Formula & Case & Theory & Remark & Eckart tunneling correction factor for the highest transition state at 100 °C & Eckart tunneling correction factor for the highest transition state at 200 °C & Eckart tunneling correction factor for the highest transition state at 300 °C & Eckart tunneling correction factor for the highest transition state at 400 °C \\
\hline
the gas-phase protolysis NbI5 + (CH3)2NNH2 → Nb(CH3N(CH3)NH)I4 + HI & - & ωB97M-V//ωB97X-D3(BJ) & - & 1 & 1 & 1 & 1 \\
oxidative addition PtCl2(CO)(g) + Cl2(g) → PtCl4(CO)(g) & - & ωB97M-V//ωB97X-D3(BJ) & spin-contaminated & 1.1 & 1.1 & 1.1 & 1 \\
gas-phase silylation Ir(hfac)(CO)2 + Si2H6 → Ir(SiH3)(CO)2 + SiH3OC(CF3)(CHC(CF3)(O)) & hfac: hexafluoroacetylacetonate & ωB97M-V//ωB97X-D3(BJ) & - & 1 & 1 & 1 & 1 \\
exchange reaction ScBr$_{3}$(g) + SiF$_{4}$(g) → ScBr$_{2}$F(g) + SiBrF$_{3}$(g) & - & ωB97M-V//ωB97X-D3(BJ) & - & 1 & 1 & 1 & 1 \\
gas-phase oxidative addition Rh(C$_{2}$H$_{4}$)$_{2}$(acac) + SiH$_{2}$Cl$_{2}$ → RhH(SiHCl$_{2}$)(C$_{2}$H$_{4}$)$_{2}$(acac) & acac: acetylacetonate & ωB97M-V//ωB97X-D3(BJ) & - & 1 & 1 & 1 & 1 \\
protonolysis reaction RhCl3(g) + HBr(g) → RhBrCl2(g) + HCl(g) & - & ωB97M-V//ωB97X-D3(BJ) & - & 1 & 1 & 1 & 1 \\
oxidative addition step from Ru(dmbd)(CO)$_{2}$ and H$_{2}$S to RuH(dmbd)(SH)(CO)$_{2}$ (gas phase) & dmbd: 2,3-dimethylbutadiene & ωB97M-V//ωB97X-D3(BJ) & - & 1 & 1 & 1 & 1 \\
the gas-phase protolysis Ti(CH3)Cl3 + HCOOH → Ti(HCOO)Cl3 + CH4 & - & ωB97M-V//ωB97X-D3(BJ) & - & 3 & 1.9 & 1.6 & 1.4 \\
gas-phase formation of GeCl$_{3}$SCH$_{3}$ and HCl from GeCl$_{4}$ and CH$_{3}$SH by protonolysis & - & ωB97M-V//ωB97X-D3(BJ) & - & 1.3 & 1.2 & 1.1 & 1.1 \\
exchange reaction ZrCl$_{4}$(g) + BBr$_{3}$(g) → ZrBrCl$_{3}$(g) + BBr$_{2}$Cl(g) & - & ωB97M-V//ωB97X-D3(BJ) & - & 1 & 1 & 1 & 1 \\